Calculated properties

Crystal; Symmetry; Theory; Remark; Result
Co2NiRu5; I4/mmm; SevenNet-0 (machine-learned potential); -; "arithmetic mean of the Voigt and Reuss shear moduli 29.89 GPa; polycrystalline Young's modulus (Hill) 86.19 GPa; highest zone-center phonon frequency of the computed cell 234.4 cm^-1; mixing energy relative to CoNi3 and CoRu3 in the P4/mmm structure -13.30 meV atom⁻¹; Poisson's ratio from the Hill-averaged bulk and shear moduli 0.442; longitudinal sound speed in the polycrystalline material 5.054 km/s"
cubic Cs2O6RuSr; Fm-3m; PET-OMat-S (machine-learned potential); -; "arithmetic mean of the Voigt and Reuss shear moduli 36.00 GPa; polycrystalline Young's modulus (Hill) 91.91 GPa; second-order elastic constant C11 126.0 GPa; second-order elastic constant C12 39.89 GPa; second-order elastic constant C44 31.94 GPa; Poisson's ratio from the Hill-averaged bulk and shear moduli 0.277"
Ti3Cu2; I4/mmm; EAM (force field); -; "arithmetic mean of the Voigt and Reuss shear moduli 34.59 GPa; polycrystalline Young's modulus (Hill) 93.67 GPa; second-order elastic constant C11 116.4 GPa; second-order elastic constant C12 99.27 GPa; second-order elastic constant C13 101.1 GPa; second-order elastic constant C33 129.6 GPa"
InAl2PAs2; I-4m2; LDA; -; "arithmetic mean of the Voigt and Reuss shear moduli 37.59 GPa; polycrystalline Young's modulus (Hill) 96.64 GPa; second-order elastic constant C11 134.2 GPa; second-order elastic constant C12 34.67 GPa; second-order elastic constant C13 58.20 GPa"
ZrPb3O8; C222; PBEsol; -; "arithmetic mean of the Voigt and Reuss shear moduli 23.92 GPa; polycrystalline Young's modulus (Hill) 67.46 GPa; highest zone-center phonon frequency of the computed cell 676.7 cm^-1; Poisson's ratio from the Hill-averaged bulk and shear moduli 0.410; longitudinal sound speed in the polycrystalline material 4.599 km/s; transverse sound velocity vt of the polycrystalline aggregate 1.795 km/s"
orthorhombic Cl4CsK2Li; Cmmm; HISS+SOC; -; "arithmetic mean of the Voigt and Reuss shear moduli 6.94 GPa; polycrystalline Young's modulus (Hill) 18.51 GPa; highest zone-center phonon frequency of the computed cell 207.6 cm^-1; Poisson's ratio from the Hill-averaged bulk and shear moduli 0.334; longitudinal sound speed in the polycrystalline material 3.316 km/s; transverse sound velocity vt of the polycrystalline aggregate 1.656 km/s"
monoclinic BiSbSnSr2; P21/m; PET-MAD-S 1.6 (machine-learned potential); -; "arithmetic mean of the Voigt and Reuss shear moduli 12.84 GPa; polycrystalline Young's modulus (Hill) 33.40 GPa; Poisson's ratio from the Hill-averaged bulk and shear moduli 0.300; longitudinal sound speed in the polycrystalline material 2.850 km/s; transverse sound velocity vt of the polycrystalline aggregate 1.523 km/s; θD from elastic constants 151.4 K"
monoclinic nickel niobate; C2/m; PBEsol; -; "arithmetic mean of the Voigt and Reuss shear moduli 44.78 GPa; polycrystalline Young's modulus (Hill) 119.2 GPa; maximum site-projected spin moment 1.553 μB; Poisson's ratio from the Hill-averaged bulk and shear moduli 0.331; longitudinal sound speed in the polycrystalline material 5.784 km/s; transverse sound velocity vt of the polycrystalline aggregate 2.905 km/s"
monoclinic MgS2Se4Sr5; C2/m; PET-MAD-S 1.6 (machine-learned potential); -; "arithmetic mean of the Voigt and Reuss shear moduli 31.63 GPa; polycrystalline Young's modulus (Hill) 78.23 GPa; highest zone-center phonon frequency of the computed cell 240.6 cm^-1; Poisson's ratio from the Hill-averaged bulk and shear moduli 0.237; longitudinal sound speed in the polycrystalline material 4.699 km/s; transverse sound velocity vt of the polycrystalline aggregate 2.760 km/s"
hexagonal AsBaNi; P-6m2; PET-OMat-S (machine-learned potential); -; "arithmetic mean of the Voigt and Reuss shear moduli 28.94 GPa; polycrystalline Young's modulus (Hill) 74.62 GPa; second-order elastic constant C11 107.2 GPa; second-order elastic constant C12 54.80 GPa; second-order elastic constant C13 24.69 GPa; second-order elastic constant C33 110.7 GPa"
CaY2TiO6; R3; PBEsol; -; "arithmetic mean of the Voigt and Reuss shear moduli 63.51 GPa; polycrystalline Young's modulus (Hill) 165.0 GPa; second-order elastic constant C11 266.7 GPa; second-order elastic constant C12 132.7 GPa; second-order elastic constant C13 80.60 GPa"
BaZnGa; P4/nmm; MACE-MPA-0 (machine-learned potential); -; "arithmetic mean of the Voigt and Reuss shear moduli 14.65 GPa; polycrystalline Young's modulus (Hill) 35.24 GPa; second-order elastic constant C11 55.85 GPa; second-order elastic constant C12 9.24 GPa; second-order elastic constant C13 13.16 GPa; second-order elastic constant C33 18.18 GPa"
rhombohedral AlAs2Ga3Sb2; R3m; PBEsol; -; "arithmetic mean of the Voigt and Reuss shear moduli 32.42 GPa; polycrystalline Young's modulus (Hill) 82.06 GPa; second-order elastic constant C11 104.2 GPa; second-order elastic constant C12 38.17 GPa; second-order elastic constant C13 30.59 GPa; second-order elastic constant C33 118.0 GPa"
Ga4PAsSb2; Pmm2; SevenNet-0+D3(BJ) (machine-learned potential); -; "arithmetic mean of the Voigt and Reuss shear moduli 18.43 GPa; polycrystalline Young's modulus (Hill) 49.92 GPa; Poisson's ratio from the Hill-averaged bulk and shear moduli 0.354; HV (empirical estimate) 2.783 GPa; longitudinal sound speed in the polycrystalline material 3.932 km/s; transverse sound velocity vt of the polycrystalline aggregate 1.868 km/s"
monoclinic K3Rh3Se5Te; Cm; PET-OMat-S (machine-learned potential); -; "arithmetic mean of the Voigt and Reuss shear moduli 24.64 GPa; polycrystalline Young's modulus (Hill) 62.98 GPa; highest zone-center phonon frequency of the computed cell 218.2 cm^-1; mixing energy relative to KRhSe2 and KRhTe2 in the R-3m structure 11.45 meV atom⁻¹; Poisson's ratio from the Hill-averaged bulk and shear moduli 0.278; longitudinal sound speed in the polycrystalline material 3.851 km/s"
monoclinic As6Mg4NbV; Cm; PBEsol; doubtful: it relaxed to a cell whose proportions differ from the given one's by over 8%; "arithmetic mean of the Voigt and Reuss shear moduli 11.72 GPa; polycrystalline Young's modulus (Hill) 32.78 GPa; Poisson's ratio from the Hill-averaged bulk and shear moduli 0.399; longitudinal sound speed in the polycrystalline material 4.051 km/s; transverse sound velocity vt of the polycrystalline aggregate 1.663 km/s; θD from elastic constants 198.3 K"
trigonal AlGa3P2Sb2; P3m1; SevenNet-0 (machine-learned potential); -; "arithmetic mean of the Voigt and Reuss shear moduli 18.51 GPa; polycrystalline Young's modulus (Hill) 49.54 GPa; second-order elastic constant C11 78.83 GPa; second-order elastic constant C12 37.99 GPa; second-order elastic constant C13 33.34 GPa; second-order elastic constant C33 91.87 GPa"
tetragonal BeHg2Se5Zn2; I-4m2; MACE-MPA-0 (machine-learned potential); -; "arithmetic mean of the Voigt and Reuss shear moduli 21.98 GPa; polycrystalline Young's modulus (Hill) 58.23 GPa; second-order elastic constant C11 90.34 GPa; second-order elastic constant C12 24.46 GPa; second-order elastic constant C13 46.99 GPa; second-order elastic constant C33 82.88 GPa"
rhombohedral Hf3N3Nb; R3m; SevenNet-0 (machine-learned potential); -; "arithmetic mean of the Voigt and Reuss shear moduli 52.08 GPa; polycrystalline Young's modulus (Hill) 143.8 GPa; second-order elastic constant C11 270.4 GPa; second-order elastic constant C12 168.0 GPa; second-order elastic constant C13 167.7 GPa; second-order elastic constant C33 266.8 GPa"
rhombohedral GeO6SnZn2; R3; SevenNet-0+D3(BJ) (machine-learned potential); -; "arithmetic mean of the Voigt and Reuss shear moduli 38.85 GPa; polycrystalline Young's modulus (Hill) 107.8 GPa; second-order elastic constant C11 292.3 GPa; second-order elastic constant C12 153.7 GPa; second-order elastic constant C13 97.40 GPa; second-order elastic constant C33 205.4 GPa"
trigonal Al2Ge2O8Sr; P-3; rigid-ion Morse (force field); -; "arithmetic mean of the Voigt and Reuss shear moduli 37.02 GPa; polycrystalline Young's modulus (Hill) 96.16 GPa; second-order elastic constant C11 148.5 GPa; second-order elastic constant C12 70.10 GPa; second-order elastic constant C13 41.27 GPa; second-order elastic constant C33 123.6 GPa"
monoclinic Cu2InTe4Y; P2/m; PBEsol; -; "arithmetic mean of the Voigt and Reuss shear moduli 19.57 GPa; polycrystalline Young's modulus (Hill) 50.88 GPa; Poisson's ratio from the Hill-averaged bulk and shear moduli 0.300; longitudinal sound speed in the polycrystalline material 3.242 km/s; transverse sound velocity vt of the polycrystalline aggregate 1.734 km/s; θD from elastic constants 192.6 K"
rhombohedral Al4As2GaP3; R3m; MACE-MPA-0 (machine-learned potential); -; "arithmetic mean of the Voigt and Reuss shear moduli 40.64 GPa; polycrystalline Young's modulus (Hill) 105.5 GPa; second-order elastic constant C11 151.5 GPa; second-order elastic constant C12 60.93 GPa; second-order elastic constant C13 49.36 GPa; second-order elastic constant C33 159.4 GPa"
Mg3ZnTi2O8; R-3m; rigid-ion Morse (force field); -; "arithmetic mean of the Voigt and Reuss shear moduli 77.35 GPa; polycrystalline Young's modulus (Hill) 200.0 GPa; second-order elastic constant C11 278.8 GPa; second-order elastic constant C12 111.0 GPa; second-order elastic constant C13 92.66 GPa; second-order elastic constant C33 299.2 GPa"
rhombohedral Cu3Hg2S3Te2; R3m; MACE-MPA-0 (machine-learned potential); -; "arithmetic mean of the Voigt and Reuss shear moduli 11.98 GPa; polycrystalline Young's modulus (Hill) 33.21 GPa; second-order elastic constant C11 58.30 GPa; second-order elastic constant C12 40.47 GPa; second-order elastic constant C13 38.35 GPa; second-order elastic constant C33 97.30 GPa"
cubic Mg3Se4Zn; P-43m; PET-OMAD-S (machine-learned potential); -; "arithmetic mean of the Voigt and Reuss shear moduli 15.55 GPa; polycrystalline Young's modulus (Hill) 42.22 GPa; second-order elastic constant C11 61.64 GPa; second-order elastic constant C12 43.23 GPa; second-order elastic constant C44 22.10 GPa; Poisson's ratio from the Hill-averaged bulk and shear moduli 0.357"
YTiB4; P6/mmm; PET-OMat-S (machine-learned potential); -; "arithmetic mean of the Voigt and Reuss shear moduli 200.1 GPa; polycrystalline Young's modulus (Hill) 444.9 GPa; second-order elastic constant C11 483.5 GPa; second-order elastic constant C12 35.16 GPa; second-order elastic constant C13 81.32 GPa; second-order elastic constant C33 361.0 GPa"
monoclinic Cu2GeS3TeZn; Cm; SevenNet-0 (machine-learned potential); -; "arithmetic mean of the Voigt and Reuss shear moduli 16.29 GPa; polycrystalline Young's modulus (Hill) 44.77 GPa; highest zone-center phonon frequency of the computed cell 289.9 cm^-1; mixing energy relative to Cu2ZnGeTe4 and Cu2ZnGeS4 in the I-42m structure 37.83 meV atom⁻¹; Poisson's ratio from the Hill-averaged bulk and shear moduli 0.374; longitudinal sound speed in the polycrystalline material 4.106 km/s"
monoclinic AlGaInPTe3; Cm; PET-OMat-S (machine-learned potential); -; "arithmetic mean of the Voigt and Reuss shear moduli 19.47 GPa; polycrystalline Young's modulus (Hill) 48.84 GPa; highest zone-center phonon frequency of the computed cell 359.3 cm^-1; mixing energy relative to Ga2AlPTe3 and In2AlPTe3 in the Cm structure -1.318 meV atom⁻¹; Poisson's ratio from the Hill-averaged bulk and shear moduli 0.254; longitudinal sound speed in the polycrystalline material 3.479 km/s"
rhombohedral As3Ga4In3P4; R3m; PET-OMat-S (machine-learned potential); -; "arithmetic mean of the Voigt and Reuss shear moduli 34.29 GPa; polycrystalline Young's modulus (Hill) 86.45 GPa; second-order elastic constant C11 109.9 GPa; second-order elastic constant C12 37.04 GPa; second-order elastic constant C13 30.57 GPa; second-order elastic constant C33 125.7 GPa"
tetragonal P2TaV3; I4mm; PET-OMat-S (machine-learned potential); -; "arithmetic mean of the Voigt and Reuss shear moduli 75.29 GPa; polycrystalline Young's modulus (Hill) 201.4 GPa; second-order elastic constant C11 245.0 GPa; second-order elastic constant C12 210.6 GPa; second-order elastic constant C13 142.9 GPa; second-order elastic constant C33 387.0 GPa"
cubic FeSbV; -; PBEsol; -; "arithmetic mean of the Voigt and Reuss shear moduli 64.12 GPa; polycrystalline Young's modulus (Hill) 171.8 GPa; second-order elastic constant C11 310.4 GPa; second-order elastic constant C12 112.7 GPa; second-order elastic constant C44 47.64 GPa"